Computed values

PBE0-D3(BJ) run on gaseous Be(NH2)2 finished: dipole moment μ = 0.00 D, highest occupied molecular orbital (HOMO) energy = -7.10 eV, computed E_LUMO − E_HOMO = 6.68 eV, ZPE correction to the electronic energy = 137.3 kJ/mol, standard absolute molar entropy, 298 K = 265 J/(mol K), ω of the strongest IR band (harmonic) = 380 cm^-1
scalar-relativistic r2SCAN run on isolated system of one neutral argon atom and one neutral mercury atom, lowest electronic state found, positive if the Hg end is positive finished: μ(R = 3.5 Å) = -0.21 D
ωB97X-D3(BJ) run on gaseous MoO2Cl2 finished: total dipole moment = 1.02 D
ωB97X-D3(BJ) run on gaseous Hf(OSi(CH3)(OSiH3)2)I3 finished: total dipole moment = 1.70 D
ωB97X-D3(BJ) run on gaseous HfCl3 finished: total dipole moment = 0.00 D
ωB97X-D3(BJ) run on gaseous MoO2(C2H5)Br finished: total dipole moment = 2.93 D
PBE0-D3(BJ) run on gaseous [LiMe]2 finished: dipole moment μ = 0.05 D, highest occupied molecular orbital (HOMO) energy = -5.56 eV, computed E_LUMO − E_HOMO = 5.01 eV, ZPE correction to the electronic energy = 180.0 kJ/mol, standard absolute molar entropy, 298 K = 324 J/(mol K), ω of the strongest IR band (harmonic) = 489 cm^-1
scalar-relativistic r2SCAN run on an isolated pair of neutral Nb and Ag atoms, lowest electronic state found, positive if the Ag end is positive finished: μ(R = 2.2 Å) = -1.50 D, μ(R = 2.4 Å) = -1.53 D
ωB97M-V without VV10//ωB97X-D3(BJ) run on gaseous Si(OH)4, name: tetrahydroxysilane finished: permanent dipole moment = 0.00 D
ωB97M-V without VV10//ωB97X-D3(BJ) run on gaseous InH2Me, name: dihydrido(methyl)indium finished: permanent dipole moment = 0.64 D
ωB97X-D3(BJ) run on gaseous IrCp finished: total dipole moment = 0.71 D
ωB97X-D3(BJ) run on gaseous BH2N(C(CH3)(NCH3))(CH3) finished: total dipole moment = 4.23 D
PBE0-D3(BJ) run on gaseous In(Me-amd)3, Me-amd: N,N'-dimethylacetamidinato finished: dipole moment μ = 0.01 D, highest occupied molecular orbital (HOMO) energy = -5.35 eV, computed E_LUMO − E_HOMO = 5.06 eV, ZPE correction to the electronic energy = 1028.2 kJ/mol, standard absolute molar entropy, 298 K = 764 J/(mol K), ω of the strongest IR band (harmonic) = 1625 cm^-1
PBE0-D3(BJ) run on gaseous BMe3(NMe3) finished: dipole moment μ = 4.47 D, highest occupied molecular orbital (HOMO) energy = -7.29 eV, computed E_LUMO − E_HOMO = 6.91 eV, ZPE correction to the electronic energy = 631.0 kJ/mol, standard absolute molar entropy, 298 K = 406 J/(mol K), ω of the strongest IR band (harmonic) = 3072 cm^-1
scalar-relativistic r2SCAN run on isolated system of one neutral cesium atom and one neutral gold atom, lowest electronic state found, positive if the Au end is positive finished: μ(R = 0.9 Å) = 0.98 D, μ(R = 1 Å) = -2.22 D, μ(R = 1.1 Å) = -3.95 D, μ(R = 1.2 Å) = -4.81 D, μ(R = 1.3 Å) = -5.24 D, μ(R = 1.4 Å) = -5.47 D
PBE0-D3(BJ) run on gaseous Cu(nacnac)(py), nacnac: N,N'-dimethyl-2,4-pentanediiminato, py: pyridine finished: dipole moment μ = 4.40 D, highest occupied molecular orbital (HOMO) energy = -4.64 eV, computed E_LUMO − E_HOMO = 3.23 eV, ZPE correction to the electronic energy = 745.8 kJ/mol, standard absolute molar entropy, 298 K = 561 J/(mol K), ω of the strongest IR band (harmonic) = 1543 cm^-1
PBE0-D3(BJ) run on gaseous GaEt3(AsH3) finished: dipole moment μ = 1.85 D, highest occupied molecular orbital (HOMO) energy = -6.55 eV, computed E_LUMO − E_HOMO = 5.94 eV, ZPE correction to the electronic energy = 570.6 kJ/mol, standard absolute molar entropy, 298 K = 528 J/(mol K), ω of the strongest IR band (harmonic) = 3077 cm^-1
ωB97X-D3(BJ) run on gaseous Ti(NH2NH)I3 finished: total dipole moment = 5.54 D
ωB97X-D3(BJ) run on gaseous IrH(Me-amd)(SiH3)(CO)2, Me-amd: N,N'-dimethylacetamidinate finished: total dipole moment = 4.65 D
scalar-relativistic r2SCAN run on isolated system of one neutral lanthanum atom and one neutral thallium atom, lowest electronic state found, positive if the Tl end is positive finished: μ(R = 0.4 Å) = -4.48 D, μ(R = 0.45 Å) = -5.78 D, μ(R = 0.5 Å) = -5.32 D, μ(R = 0.6 Å) = -2.33 D, μ(R = 0.7 Å) = 0.06 D, μ(R = 0.8 Å) = 1.06 D
PBE0-D3(BJ) run on gaseous Pb(OH) finished: dipole moment μ = 2.17 D, highest occupied molecular orbital (HOMO) energy = -4.54 eV, computed E_LUMO − E_HOMO = 1.98 eV, ZPE correction to the electronic energy = 30.7 kJ/mol, standard absolute molar entropy, 298 K = 268 J/(mol K), ω of the strongest IR band (harmonic) = 532 cm^-1
PBE0-D3(BJ) run on gaseous PdCl2(cod), cod: 1,5-cyclooctadiene finished: dipole moment μ = 9.24 D, highest occupied molecular orbital (HOMO) energy = -7.20 eV, computed E_LUMO − E_HOMO = 4.67 eV, ZPE correction to the electronic energy = 490.0 kJ/mol, standard absolute molar entropy, 298 K = 444 J/(mol K), ω of the strongest IR band (harmonic) = 3084 cm^-1
scalar-relativistic r2SCAN run on isolated system of one neutral hydrogen atom and one neutral tantalum atom, lowest electronic state found, positive if the Ta end is positive finished: μ(R = 0.07 Å) = -0.18 D, μ(R = 0.1 Å) = -0.17 D, μ(R = 0.125 Å) = -0.17 D, μ(R = 0.15 Å) = -0.17 D, μ(R = 0.2 Å) = -0.18 D, μ(R = 0.25 Å) = -0.15 D
ωB97M-V without VV10//ωB97X-D3(BJ) run on gaseous Ge(NH2)4, name: tetraaminogermane finished: permanent dipole moment = 0.00 D
scalar-relativistic r2SCAN run on isolated system of one neutral gallium atom and one neutral tin atom, lowest electronic state found, positive if the Sn end is positive finished: μ(R = 1.3 Å) = -0.04 D, μ(R = 1.4 Å) = -0.11 D, μ(R = 1.5 Å) = -0.19 D, μ(R = 1.6 Å) = -0.26 D, μ(R = 1.8 Å) = -0.39 D, μ(R = 2 Å) = -0.50 D
PBE0-D3(BJ) run on gaseous ZnMe(GeH3) finished: dipole moment μ = 1.15 D, highest occupied molecular orbital (HOMO) energy = -7.03 eV, computed E_LUMO − E_HOMO = 6.33 eV, ZPE correction to the electronic energy = 152.1 kJ/mol, standard absolute molar entropy, 298 K = 339 J/(mol K), ω of the strongest IR band (harmonic) = 2107 cm^-1
PBE0-D3(BJ) run on gaseous WF5 finished: total dipole moment = 0.72 D, highest occupied molecular orbital energy = -6.92 eV, computed frontier orbital energy gap = 3.11 eV, zero-point correction = 27.9 kJ/mol, S⦵ at 298 K = 373 J/(mol K)
scalar-relativistic r2SCAN run on isolated system of one neutral cobalt atom and one neutral rhodium atom, lowest electronic state found, positive if the Rh end is positive finished: μ(R = 0.7 Å) = 0.87 D, μ(R = 0.8 Å) = 0.72 D, μ(R = 0.9 Å) = 0.73 D, μ(R = 1 Å) = 0.96 D, μ(R = 1.1 Å) = 1.27 D, μ(R = 1.2 Å) = 1.34 D
PBE0-D3(BJ) run on gaseous LaCp2Ph finished: dipole moment μ = 2.72 D, highest occupied molecular orbital (HOMO) energy = -6.18 eV, computed E_LUMO − E_HOMO = 4.84 eV, ZPE correction to the electronic energy = 671.2 kJ/mol, standard absolute molar entropy, 298 K = 546 J/(mol K), ω of the strongest IR band (harmonic) = 785 cm^-1
PBE0-D3(BJ) run on gaseous [BH2(OH)]2 finished: dipole moment μ = 0.00 D, highest occupied molecular orbital (HOMO) energy = -8.02 eV, computed E_LUMO − E_HOMO = 7.69 eV, ZPE correction to the electronic energy = 203.5 kJ/mol, standard absolute molar entropy, 298 K = 279 J/(mol K), ω of the strongest IR band (harmonic) = 2608 cm^-1
ωB97M-V without VV10//ωB97X-D3(BJ) run on gaseous [GaI3]2, name: gallium triiodide dimer finished: permanent dipole moment = 0.75 D
PBE0-D3(BJ) run on gaseous P(SiMe3)Cl2 finished: dipole moment μ = 2.87 D, highest occupied molecular orbital (HOMO) energy = -6.76 eV, computed E_LUMO − E_HOMO = 5.60 eV, ZPE correction to the electronic energy = 303.0 kJ/mol, standard absolute molar entropy, 298 K = 447 J/(mol K), ω of the strongest IR band (harmonic) = 864 cm^-1